First-principles data

According to r2SCAN on HSE06 geometries, the vacancy-Mg pair (V_C–Mg_Si) in 4H-SiC (space group P6₃mc, hexagonal) (4H polytype, charge +1, spin 1/2, on the hexagonal site of Si and the quasi-cubic site of C, about C1 symmetry, nucleus: C with 3 Si at 1.85 to 1.86 Å and 1 Mg at 2.21 Å, with the most spin) (remark: in a test radical the isotropic part was over 25% off the all-electron value) has a ¹³C isotropic hyperfine parameter a_iso of 78.0 MHz and a b(¹³C) (where A∥ = a + 2b) of 47.9 MHz.